Simulation summary

Within RPBE on rescaled PBEsol geometries, B-steps, running along a close-packed direction with triangular microfacets, on the (111) surface of Pt in Fm-3m, cubic (no reconstruction, monolayer-high, from the (553) vicinal surface with 10.4 Å wide terraces) (remark: such dipoles came out smaller than the few measured ones) is found to have a step dipole moment per period (positive if it lowers the work function) of 0.163 D.
The band of the O-H stretch of hydrogen-bonded OH bonded to Ga (one mode per cell) at the reacting site after the step O-H* + MoO2Cl2 → O-MoO2Cl* + HCl on GaAs(110), with one OH on each top Ga and one H on each top As (1.4 nm² cell) was studied in PBEsol (remark: not checked against measurements; the product may have lower forms), where its infrared intensity (per cell, field normal to the surface) equals 74 km/mol.
Within LAK on r²SCAN geometries, a Zn atom (bonded to 4 O at 1.90 to 2.00 Å) in amorphous Ga-Zn oxide (Ga:Zn = 2:1) (defect-free, quenched sample 5) (remark: such values missed their lab check; a learned potential made the glass) is found to have a quadrupole coupling C_Q of ⁶⁷Zn of -12.8 MHz.
The etch step (*Si)(*SiH)2Si(OCH3) + HCl(g) → (*Si)(*SiH)SiCl(OCH3) + *SiH2 (HCl breaking the Si-Si chain bond) on Si(110):H (1 H per top Si) (supercell cross-section 1.25 nm²) was studied in r²SCAN+rVV10, where its length of the new Si-Cl bond in the product equals 2.11 Å and its length of the new Si-H bond in the product equals 1.50 Å.
The recoil ejection of OH from the surface of fluorinated monoclinic HfO2(001), with 7.6 bridging F per nm², then modified (added HF: 0.9 per nm²) (7.634 eV center-of-mass recoil of OH along the outward normal, with its O atom 0.96 Å below the highest atom and 2 O-Hf bonds to the substrate, cell area 1.06 nm², T = 0 K, one trajectory) was studied in r²SCAN molecular dynamics, where its force pulling the OH back (at 5.96 fs) equals 4.42 eV/Å, its force pulling the OH back (at 12.97 fs) equals 4.19 eV/Å, its force pulling the OH back (at 21.56 fs) equals 2.72 eV/Å, its force pulling the OH back (at 33.56 fs) equals 0.92 eV/Å, its force pulling the OH back (at 46.82 fs) equals 0.66 eV/Å and its force pulling the OH back (at 63.74 fs) equals 0.32 eV/Å.
the surface reaction AlFI<sub>2</sub>* → AlI<sub>2</sub>* + F* on aluminum-terminated D023-ZrAl<sub>3</sub>(110) was studied in harmonic transition-state theory on r²SCAN+rVV10//rev-vdW-DF2 (remark: the same calculation in rev-vdW-DF2 missed its lab check on barriers), where its log10 of the forward rate constant in s⁻¹ (200 °C) equals 7.3, its log10 of the forward rate constant in s⁻¹ (300 °C) equals 8.3, its log10 of the forward rate constant in s⁻¹ (400 °C) equals 9.0, its log10 of the backward rate constant in s⁻¹ (300 °C, per site at unit coverages) equals 10.0 and its log10 of the reaction probability per collision from the gas (300 °C) equals 0.0.
gaseous MgCp2(OH2) (name: aquabis(cyclopentadienyl)magnesium) was studied in G0W0@ωB97X-D3(BJ)//ωB97X-D3(BJ), where its binding energy of occupied level 1 (counted from the highest, with levels of like energy grouped) equals 7.7 eV.
A Ga atom (bonded to 4 O; 3.58 Å from the defect) at an O vacancy (charge +2; the missing O was bonded to 2 In and 1 Ga; nearest metals In at 2.1 Å, In at 2.7 Å, Ga at 3.0 Å, Ga at 3.0 Å and Ga at 3.2 Å) in a-In-Ga-O (cation ratio In:Ga = 1:1) was studied in r²SCAN (remark: such values missed their lab check; a learned potential made the glass; includes a lasting rearrangement of the glass), where its quadrupole coupling C_Q of ⁷¹Ga equals -16.6 MHz and its field-gradient asymmetry η equals 0.73.
Within r²SCAN ΔSCF on HSE06 geometries, a Ge atom (bonded to 3 Ge at 2.50 to 2.54 Å; 0.0 Å from the defect's centre; 0.2 Å into the Ge from the interface) at a Ge dangling bond (backed by three Ge) (charge -1; 0.2 Å into the Ge from the interface) in a stack of HfO<sub>2</sub>/Ge(001) (remark: atoms' shifts narrowly missed their lab check; one small model of the interface; includes a wider rearrangement of the stack) is found to have a core-level Ge 2p binding-energy shift (relative to the same atom without the defect) of -0.82 eV.
a single C adatom on clean ZrN(100) was studied in r²SCAN+rVV10 (remark: not checked against measurements; the program warned about an electronic state), where its adsorption energy from the free atom (negative if bound) equals -6.304 eV.
An N atom (bonded to 4 Si at 1.84 to 2.01 Å; 4.4 Å from the defect's centre; 5.3 Å into the amorphous Si3N4 from the other interface) at an N vacancy (charge +1; 6.2 Å into the amorphous Si3N4 from the interface) in a stack of Si<sub>3</sub>N<sub>4</sub> capped with SiO<sub>2</sub> was studied in HSE06 ΔSCF (remark: atoms' shifts narrowly missed their lab check; one small model of the interface), where its core-level N 1s binding-energy shift (relative to the same atom without the defect) equals 1.74 eV.
Within HSE06, Mg<sub>Al</sub>-Zr<sub>Al</sub> in AlN (charge -1, spin 1/2, about Cs symmetry, nucleus: Al with 4 N at 1.86 to 1.91 Å, 3.3 Å from the atom with the most spin, mean of 2 alike) is found to have a quadrupole coupling eQVzz/h of ²⁷Al of -3.29 MHz, a field-gradient asymmetry η of 0.64, a net spin on the atom (in its Voronoi cell) of 0.012 electrons, a net s spin on the atom (in its PAW sphere) of 0.001 electrons, a net p spin on the atom (in its PAW sphere) of 0.003 electrons and a net d spin on the atom (in its PAW sphere) of 0.002 electrons.
A Cl atom (bonded to W, and to 2 Mo of the surface) of intact adsorbed WCl5 on Mo(110), with half a layer of O in threefold hollows (2×1) (coverage 0.89 per nm²) was studied in r²SCAN on r²SCAN+rVV10 geometries (remark: partly dissociated, with a bond stretched by over 18%; at best metastable, as a reacted form is lower; may include a change of magnetic state), where its Bader charge of Cl (with the core hole, counting its charge) equals -0.04 e and its adsorbate's gain of Bader electrons with the core hole (which overstates the charge transfer) equals 0.58.
SiH3SiH2 adsorbed on Ru/Si-terminated CsCl-type RuSi(110) precovered with 6.2 CO per nm² (cell cross-section 0.97 nm^2) was studied in optB88-vdW//rev-vdW-DF2 (remark: the same calculation in rev-vdW-DF2 missed its lab check on clean surfaces), where its formation energy (against SiH4(g) and H2(g)) equals -1.03 eV.
Within RPBE//rev-vdW-DF2, Br loss from SiBr<sub>2</sub>Cl<sub>2</sub>* to give SiBrCl<sub>2</sub>* and Br* on the Si-terminated (210) facet of HfSi (axis convention b < c < a) (remark: not checked against measurements) is found to have a reaction energy (each species adsorbed separately) of -1.99 eV.
substitutional Zr at a site 2.2 Å below the Ti(0001) surface was studied in rev-vdW-DF2 (remark: magnetic, but relaxed without spin), where its height of Zr above the clean surface's top atoms equals -2.04 Å, its displacement of Zr from the lattice site equals 0.12 Å, its distance from Zr to the nearest Ti equals 2.82 Å, its Bader charge of Zr equals -0.10 e and its largest displacement of a host atom equals 0.19 Å.
The 14 O atoms (those within 4 Å of the defect) at an O vacancy (charge +2; the missing O was bonded to 1 Ga and 2 Zn; nearest metals Ga at 2.2 Å, Zn at 2.4 Å, Zn at 2.6 Å, Ga at 3.2 Å and Ga at 3.5 Å) in non-crystalline In–Ga–Zn oxide with [In]:[Ga]:[Zn] = 1:4:1 was studied in r²SCAN (remark: not checked against measurements; a learned potential made the glass; includes a lasting rearrangement of the glass; without the cell's charged background, about 0.2 eV higher per unit of positive charge), where its mean initial-state O 1s binding-energy shift (relative to the same atoms without the defect) equals 0.25 eV.
Within HSE06 on r²SCAN geometries, a Ga atom (bonded to 5 O; 2.64 Å from the defect) at interstitial H (charge +1; as a hydroxyl; nearest metals Ga at 2.5 Å, Ga at 2.6 Å, Ga at 2.8 Å, Ga at 2.9 Å and In at 3.1 Å) in a-In-Ga-O (cation ratio In:Ga = 1:2) (remark: such values missed their lab check; a learned potential made the glass; includes a lasting rearrangement of the glass) is found to have a quadrupole coupling C_Q of ⁷¹Ga of 15.9 MHz.
Within r²SCAN with half a core hole, an O atom (neighbours Zn at 1.88 Å (which has 3 O), Zn at 1.93 Å (4 O), In at 2.01 Å (4 O); 3.39 Å from the defect) at an O vacancy (charge +2; the missing O was bonded to 2 In and 1 Zn; nearest metals Zn at 2.8 Å, In at 2.9 Å, Zn at 3.2 Å, In at 3.3 Å and Ga at 3.6 Å) in amorphous InGaZnO4 of low density (5.53 g/cm³) (1 eV broadening, energy scale calibrated to ZnO's measured peak) (remark: not checked against measurements; a learned potential made the glass) is found to have a peak cross-section of the O K-edge absorption (1st of 4 peaks) of 0.98 Mb, a peak cross-section of the O K-edge absorption (2nd of 4 peaks) of 0.95 Mb, a peak cross-section of the O K-edge absorption (3rd of 4 peaks) of 0.65 Mb and a peak cross-section of the O K-edge absorption (4th of 4 peaks) of 0.61 Mb.
the short-circuited TiN(111)/Pca2_1-Hf<sub>0.5</sub>Zr<sub>0.5</sub>O<sub>2</sub>(001)/TiN(111) heterostructure with each electrode terminated by its Ti plane (ordered-alloy film of 8 cation layers, rocksalt TiN strained to the film lattice, monodomain with sharp interfaces, P relative to cubic fluorite, 1/2 O added per outermost cation at the top interface, P directed toward the top electrode) was studied in r²SCAN+rVV10 (remark: the same calculation in HSE06 missed its lab check; electrons in the film probably pin an interface's barrier), where its electron barrier (interface that the polarization points toward) equals 0.48 eV.
Within r²SCAN+rVV10, the reaction W-O + HCl → W-Cl + H-O of one molecule with one W-O bond in amorphous WO3 (at one 1.7 Å bond picked for a low transition state, with the attacked W bonded to 4 O, and the leaving O to 1 W, in the product) (remark: a learned potential made the glass; other bonds change too; its cells are open ones, with large voids; the molecule splits at another bond first; the attacked bond doesn't fully break) is found to have a distance from the attacked W to the leaving O of 1.84 Å, a distance from the attacked W to the molecule's Cl of 2.78 Å, a distance from the molecule's Cl to the transferred H of 4.09 Å and a distance from the leaving O to the transferred H of 0.98 Å.
Within PBEsol (partly with r²SCAN force constants) + T-matrix and Boltzmann transport, the point defect Ta<sub>Al</sub> in alpha-Al<sub>2</sub>O<sub>3</sub> in R-3c, rhombohedral (charge state 0, 2 unpaired spins, defect concentration 1e20 cm⁻³, isotropic average) (remark: the same calculation in r2SCAN missed its lab check; leaves out scattering by the defect's spin or reorientation; may not be converged in the phonon mesh; sensitive to a small gap between the defect's levels) is found to have a lattice thermal conductivity at 300 K (with only the defect's mass change) of 26.0 W/(m K) and a lattice thermal conductivity at 300 K (with only the defect's force-constant change) of 28.7 W/(m K).
Within r²SCAN on HSE06 geometries, the point defect Re<sub>Ga</sub> in GaN (charge +1, spin 1/2, about Cs symmetry, nucleus: Ga with 4 N at 1.93 to 1.98 Å, 3.25 Å from the atom with the most spin, mean of 2 alike) is found to have a quadrupole coupling eQVzz/h of ⁶⁹Ga of 15.0 MHz and a net spin on the atom (in its Voronoi cell) of 0.001 electrons.
Within r²SCAN+rVV10, the band of the antisymmetric Ti-N stretch of NH bonded to three Ti (mixed with the Ti-N stretch of NH bonded to three Ti; 19 modes per cell) on TiN(111) capped by a complete NH layer at the positions of the next N layer (supercell cross-section 0.9 nm²) (remark: not checked against measurements; an idealized termination; less sure, as it couples to atoms that were held) is found to have an infrared intensity (per cell, field normal to the surface) of 0.0 km/mol.
Within r²SCAN with semicore states, an O atom (bonded to 2 In, 1 Ga and 1 Zn at 1.98 to 2.11 Å) in non-crystalline In–Ga–Zn oxide with [In]:[Ga]:[Zn] = 3:2:1 (pristine, quenched model 8) (remark: such values missed their lab check; a learned potential made the glass) is found to have a quadrupole coupling C_Q of ¹⁷O of 4.29 MHz.
Within optB88-vdW//rev-vdW-DF2, HCO(a) → CH(a) + O(a) on the Rh(100) facet (remark: the same calculation in rev-vdW-DF2 missed its lab check) is found to have an activation barrier from the adsorbed reactant of 1.02 eV.
Within r²SCAN, the point defect W<sub>La</sub> in rhombohedral LaAlO<sub>3</sub> (remark: the spin is unsure) is found to have a unpaired electrons (charge +3) of 0.0, a unpaired electrons (charge +1) of 2, a unpaired electrons (charge 0) of 1, a local moment on the W atom (charge +1, in its PAW sphere) of 1.69 μB and a local moment on the W atom (charge 0, in its PAW sphere) of 0.89 μB.
An unsupported 0.22-nm-thick nanosheet with (110) faces, made of Os<sub>2</sub>Al<sub>3</sub> in I4/mmm, tetragonal (1 monolayer, 300 K, transport along [1-1-1]) was studied in RPBE on rescaled r²SCAN geometries (remark: not checked against measurements), where its ballistic conductance per width equals 2.29 G₀/nm, its ballistic conductance per cross-sectional area equals 0.799 ×10¹⁵ S/m², its ratio to the bulk's ballistic conductance per area equals 2.67, its ratio to the bulk's conductivity (at the same constant relaxation time) equals 3.44 and its share of the ballistic conductance in the majority spin channel equals 54 %.
Within r²SCAN+rVV10 with HSE06 band edges + a hydrogenic model with r²SCAN's band mass, the point defect Zr<sub>Bi</sub> in rhombohedral Bi<sub>2</sub>Te<sub>3</sub> (remark: spin-orbit coupling matters here, and is left out; less sure for a partly filled d or f shell; this method missed its lab check) is found to have a transition level above valence band (+1/0) of 0.84 eV and a transition level below conduction band (+1/0) of 0.00 eV.
As<sub>C</sub>-C<sub>i</sub> in cubic diamond (C) (charge -1, Cs symmetry, atom: the defect's C, with 3 C as neighbours) was studied in r²SCAN (remark: the defect has a further local mode, which wasn't calculated), where its single-atom (Einstein) wavenumber (stiffest axis, with all other atoms held) equals 1529 cm-1, its single-atom (Einstein) wavenumber (middle axis, with all other atoms held) equals 1367 cm-1 and its single-atom (Einstein) wavenumber (softest axis, with all other atoms held) equals 417 cm-1.
Within BEEF-vdW on rev-vdW-DF2 geometries, an ordered monolayer of the amine C8H19N (R-NH2 → RNH2*, R = octyl) on bare Cu(110) surface (Γ = 3.72 molecules nm⁻², 1/cell) (remark: not checked against measurements) is found to have a work function of the uncoated surface of 4.66 eV.
A free-standing 0.76 nm thick (111) film of CoSi in P213 (12 atomic layers, unlike faces with the top one Co-terminated and cut 0.71 Å above the next Si layer, with 3 O atoms/nm² adsorbed in an ordered layer on the top face) was studied in PBEsol on rescaled r²SCAN geometries (remark: functionals differ widely on its moments; another spin state competes), where its largest atomic magnetic moment equals 0.29 μB, its lowest atomic magnetic moment (negative if opposed to the largest) equals -0.12 μB and its net sum of the atomic magnetic moments (per 25-atom cell) equals 1.53 μB.